DFT results

| Crystal | Case | Method | Remark | Result |
|---|---|---|---|---|
| (0001) face of ruthenium with 25% of its hcp hollows filled by oxygen in a 2×2 superstructure | C atom (bonded to H and 2 C; one of 4 alike) of intact adsorbed benzotriazole, coverage 0.99 per nm² | r2SCAN ΔSCF on r2SCAN+rVV10 geometries | not checked against measurements | core-level C 1s binding-energy shift (relative to C bonded to H and 2 C in gaseous benzotriazole, 1.38 and 1.40 Å from its heavy neighbours, after adding the adsorbate-free surface's work function) -1.40 eV; initial-state part of the C 1s shift (relative to C bonded to H and 2 C in gaseous benzotriazole, 1.38 and 1.40 Å from its heavy neighbours, after adding the adsorbate-free surface's work function) 1.20 eV; final-state (screening) part of the C 1s shift (relative to C bonded to H and 2 C in gaseous benzotriazole, 1.38 and 1.40 Å from its heavy neighbours, after adding the adsorbate-free surface's work function) -2.60 eV |
| (101) surface of α-cristobalite SiO₂ with a single-silanol density of 4.9 nm⁻² | C atom (in C6H19GaN3; bonded to 3 H and N; C-N 1.44 Å; one of 4 alike) of reacted Ga(NMe2)3 (turned into C6H19GaN3 (with H from the slab, on O)), coverage 0.61 per nm² | r2SCAN ΔSCF on r2SCAN+rVV10 geometries | not checked against measurements; other products may be lower | core-level C 1s binding-energy shift (relative to C bonded to 3 H and N in gaseous Ga(NMe2)3) 0.30 eV; initial-state part of the C 1s shift (relative to C bonded to 3 H and N in gaseous Ga(NMe2)3) 0.80 eV; final-state (screening) part of the C 1s shift (relative to C bonded to 3 H and N in gaseous Ga(NMe2)3) -0.50 eV |
| non-crystalline HfO₂ carrying 6.7 OH per nm² of surface | C atom (bonded to 3 H and Al; C-Al 1.95 Å) of intact adsorbed AlMe2Cl, coverage 0.84 per nm² | r2SCAN ΔSCF on r2SCAN+rVV10 geometries | not checked against measurements; one small patch, and a learned potential made the glass | ΔE_B(C 1s) relative to gaseous Me2AlCl (reference C bound to 3 H and Al) -2.46 eV; initial-state part of the C 1s shift (relative to C bonded to 3 H and Al in gaseous AlMe2Cl) -1.63 eV; final-state (screening) part of the C 1s shift (relative to C bonded to 3 H and Al in gaseous AlMe2Cl) -0.83 eV |